First-principles data

ωB97X-D3(BJ) predicts that gaseous Si(tBu)Cl2⁺ (singlet, cation of: (tert-butyl)dichlorosilicon) has a net atomic charge of silicon in the Hirshfeld scheme of 0.60 e, a Hirshfeld charge q(tBu) of 0.26 e and a Hirshfeld (stockholder) charge of each Cl atom of 0.07 e.
r2SCAN+rVV10 gives a loss peak (mostly the antisymmetric N-H stretch of hydrogen-bonded NH2 bonded to Si) in the infrared difference spectrum (after less before, reacting groups only, field normal to the surface, 20 cm-1 line width) of the step N-MoCl4* + NH3 → N-MoCl3(NH2)* + HCl (earlier: MoCl5 binds at N-H and loses Cl as HCl; one surface proton had also moved) on NH2/NH-terminated β-Si3N4(0001) (6.0 NH2 nm⁻², 6.0 NH nm⁻²) (lateral cell size 1.5 nm²) (remark: such values missed their lab check in r2SCAN+rVV10; the product may have lower forms) a vibrational frequency in the harmonic approximation of 3556 cm⁻¹.
RPBE on rescaled r2SCAN geometries predicts that ruthenium (Ru) [P63/mmc] (remark: not checked against measurements) has an area-normalized bulk ballistic conductance G_bal/A along [10-10] at room temperature of 1.38 ×10¹⁵ S/m².
harmonic transition-state theory on rev-vdW-DF2 gives the reaction CHOH* → COH* + H* on Al-terminated RuAl(100) (remark: this method missed its lab check on barriers) a log10(k_f/s⁻¹) at 200 °C of 2.7, a log10(k_f/s⁻¹) at 300 °C of 4.5, a log10(k_f/s⁻¹) at 400 °C of 5.8 and a log10 of the reverse rate constant in s⁻¹ at 300 °C, per site at unit coverages of 8.5.
r2SCAN+rVV10 gives a near-interface Si dangling bond with two O and one Si back-bonds at SiO2 on Si(110) (1.4 Å into the amorphous SiO2 from interface 1, total charge 0, reaction: Si• + H2O → Si-OH + H) (remark: one path at one site in one model; the released atom ends up bonded, not free; an end point may not be fully relaxed; the path dips below its start; not checked against measurements) a reaction energy, ΔE of -0.61 eV.
r2SCAN+rVV10 gives isolated Co atom on free-standing monolayer h-BN with a tetravacancy (one N and its 3 neighbours removed) whose 6 rim sites are occupied by O (remark: not checked against measurements; assumes that the spin changes freely) an E_b for penetration through the sheet, from the landing site of 0.69 eV.
DFT-r2SCAN predicts that an O atom (bonded to 1 In and 2 Ga; 2.91 Å from the defect) at interstitial H (charge -1; as H on metal; nearest metals Zn at 1.6 Å, Zn at 1.8 Å, Ga at 2.8 Å, Ga at 3.0 Å and In at 3.1 Å) in a-InGaZnO4 (cooling rate 3 K/ps) (remark: not checked against measurements; a learned potential made the glass; usually not the lowest form at this charge; without the cell's charged background, about 0.2 eV higher per unit of positive charge; with the core hole its sign may differ) has an initial-state ΔBE(O 1s) vs. the O mean in the defect-free film of 0.17 eV and an O 1s binding energy shift in the initial-state approximation, relative to the same atom without the defect of -0.09 eV.
RPBE ΔSCF on r2SCAN+rVV10 geometries predicts that a Hf atom (bonded to 4 N, and to 3 Co of the surface) of intact adsorbed Hf(NEtMe)4 on clean CoSi2(111) with the surface stacking sequence Si/Co/Si (adsorption density 0.91 nm⁻²) (remark: its lab check passed, but had no case like this; its calibration, in a metal, may not carry over; less sure for a transition metal in a compound) has a Hf 4f7/2 core-electron binding energy (CEBE) from E_F on a scale anchored to one measured line of 15.75 eV.
rev-vdW-DF2//r2SCAN+rVV10 predicts that the reaction 1/2 H2(g) → H(surface) on aluminum (111) surface, bare before adsorption, with 14.5 × 10¹⁴ H atoms/cm² adsorbed (lateral cell area of 0.83 nm²) (remark: r2SCAN+rVV10 missed its lab check; a rebuilt layer, which a real surface needn't reach) has an integral reaction energy at this coverage, averaged from zero coverage of 0.07 eV and an average ΔE of reaction over the coverage range from 10.9 per nm² to the present coverage of 0.01 eV.
r2SCAN with HSE06 band edges predicts that interstitial cobalt in zinc blende boron arsenide (μ_i = μ_i(pure element) for every species) (remark: a lower state may be missing; not checked against measurements) has a defect formation energy at mid-gap of 3.21 eV and a preferred defect charge q with the electron chemical potential at mid-gap of 1 e.
harmonic transition-state theory on r2SCAN+rVV10//rev-vdW-DF2 predicts that the reaction TiCl4* + Si* → TiCl3* + SiCl* on Si-terminated C49-TiSi2(021) (axes a < c < b) (remark: the same calculation in rev-vdW-DF2 missed its lab check on barriers; the barrier may be too low, as DFT didn't follow the whole path; DFT didn't follow the whole path) has a log10 of the forward rate coefficient in s⁻¹ per surface site at 200 °C, for unit coverages of the reactants of 8.0, a log10 of the forward rate coefficient in s⁻¹ per surface site at 300 °C, for unit coverages of the reactants of 8.6 and a log10 of the forward rate coefficient in s⁻¹ per surface site at 400 °C, for unit coverages of the reactants of 9.0.
RPBE//rev-vdW-DF2 predicts that the decomposition of surface-bound Ni(CH2CHCH2)2 to surface-bound Ni(CH2CHCH2)(CH2CHCH) and hydrogen adatom on Ni(111) (remark: this method puts whole depositions too far uphill) has a reaction energy for separately adsorbed reactants and products of -0.61 eV.
optB88-vdW//r2SCAN+rVV10 gives the reaction HfCp(NMe2)3 → Hf(C5H5)(NMe2)2* + NMe2* (HfCp(NMe2)3 = (cyclopentadienyl)tris(dimethylamido)hafnium) on clean (110) surface of tungsten (lateral cell area: 1.13 nm²) (remark: r2SCAN+rVV10 missed its lab check on barriers; crowded by its periodic images; the adsorbed molecule has a nearly broken bond) a reaction barrier from the adsorbed state of 0.95 eV.
r2SCAN on HSE06 geometries predicts that a pair made of phosphorus on the nitrogen site and interstitial fluorine in wurtzite gallium nitride [P63mc] (charge 0, spin 1/2, about Cs symmetry, nucleus: F with 1 P at 2.07 Å, 3 Ga at 2.08 to 2.11 Å and 2 N at 2.36 Å, part of the defect, 2.07 Å from the atom with the most spin) (remark: this charge is never the stable one; in a test radical the isotropic part was over 25% off the all-electron value) has a Fermi contact hyperfine constant for ¹⁹F of 583 MHz and a ¹⁹F axial hyperfine parameter (A∥ − a_iso)/2 of 252 MHz.
RPBE//rev-vdW-DF2 gives the reaction CCH2CH2CCCH2CHC* → CCH2CH2C* + CCH2CHC* on Ir(211) precovered with 3.7 O per nm² (1.09 nm² cell) (remark: the layer rearranges into a higher form than its reference, and a lower one may exist) an activation barrier relative to the adsorbed reactant of 1.02 eV.
ωB97M-V/C-PCM//B3LYP-D4 gives the aqueous reaction of H2O2 with Ge(GeH3)2F-GeH3 (a model cluster for germanium) that oxidizes the Ge–Ge bond (with 3 extra water molecules treated explicitly, 1 mol L⁻¹ etchant, oxidation via a multistep mechanism) (remark: this method missed its lab check) a ΔG of the reactant complex vs. separated reactants (25 °C) of 48.6 kJ/mol, a relative Gibbs energy of the intermediate adduct (25 °C, separated reactants taken as zero) of 83.3 kJ/mol, a relative free energy ΔG of transition state 2 (Ge–O formation with rupture of Ge–Ge and O–O) at 25 °C with the separated reactants taken as zero of 137.1 kJ/mol and a relative free energy of the product complex (PC) at 25 °C, with the sum of the isolated reactants set to zero of -327.5 kJ/mol.
DFT-r2SCAN gives a pair made of fluorine on the oxygen site and silicon on the hafnium site in monoclinic hafnium oxide [P21/c] (q = +1, 3-fold coordinated O site, host O–Hf bond lengths 2.04–2.14 Å) (remark: such values missed their lab check, which had only other elements; the frozen core may make Hf's shifts 10 to 20% too large) a Hf 4f binding energy shift relative to defect-free bulk in the initial-state approximation (single atom 3.0 Å from the defect centre) of 0.06 eV, a Hf 4f binding energy shift relative to defect-free bulk in the initial-state approximation (single atom 3.2 Å from the defect centre) of 0.37 eV, a Hf 4f binding energy shift relative to defect-free bulk in the initial-state approximation (single atom 3.3 Å from the defect centre) of 0.31 eV and a Hf 4f binding energy shift relative to defect-free bulk in the initial-state approximation (single atom 3.9 Å from the defect centre) of 0.32 eV.
DFT-r2SCAN gives the recoil ejection of Br from the surface of Si(111), with one H on each top Si atom, then modified (H replaced by Br: 0.9 per nm²) (kick along the outward normal to the Br atom, which has 1 Br-Si bond to the surface and is outermost, 1.15 nm² cell at 0 K) (remark: on a coarse k-mesh that may miss the band edges) a calculated E_g (slab, before recoil) of 1.46 eV.
PBE0-D3(BJ) gives the gas-phase reaction Zr(NEt2)4 + HF → ZrF(NEt2)3 + HNEt2 a size of the imaginary frequency along the reaction coordinate at the transition state of 86 cm⁻¹, a transition-state F-H bond length (bond being broken) of 1.037 Å, a transition-state Zr-N bond length (bond being broken) of 2.162 Å, a forming N-H bond length in the transition state of 1.433 Å and a forming Zr-F bond length in the transition state of 3.030 Å.
CCSD(T) with measured sublimation enthalpies and rev-vdW-DF2's formation energy of the solid predicts that the reaction 2 RuCl4(g) + 3 SiHCl3(g) + 7 H2(g) → Ru2Si3(s) + 17 HCl(g) has an enthalpy change of the reaction at 298 K of -2.57 eV.
DFT-PBEsol gives Ni2Al3 with an amorphous structure (quenched from the melt) (remark: a learned potential made the glass) a density of 4.99 g cm⁻³ and a volume change from the P-3m1 crystal with as many atoms (uncertain by 0.5 points or more) of -1.8 %.
RPBE + defect scattering theory gives interstitial boron in niobium disilicide (NbSi2) [P6222] (remark: not checked against measurements) a Tr(Δρ_0)/(3c) (c → 0) of 29.5 μΩ cm per at.%.
r2SCAN+rVV10 predicts that the band of the O-H stretch of OH bonded to Hf (the highest in wavenumber of 3 such; one mode per cell) at the reacting site before the step Hf-O-H* + HfCl4 → Hf-O-HfCl3* + HCl (earlier: HfCl4 binds at O-H and loses Cl as HCl, then H2O replaces the grafted group's Cl with OH, releasing HCl (three times)) on Q³ α-cristobalite SiO2(101) surface (4.9 SiOH nm⁻²) (lateral cell size 1.6 nm²) has a mean internuclear distance r of the bonds taking part in the stretch of 0.954 Å and an interatomic force constant along the bond axis, from the Cartesian Hessian of 53.3 eV/Å².
PBEsol on rescaled r2SCAN geometries predicts that one additional B atom incorporated in an amorphous MoN matrix (in one cell, at the most stable site, with nearby atoms N 1.42, N 1.44, N 1.48, Mo 2.41, Mo 2.55, Mo 2.66 Å away, without zero-point energy) (remark: not checked against measurements; a learned potential made the glass) has a solution energy at the most stable site (per atom, from α-rhombohedral B) of -0.94 eV.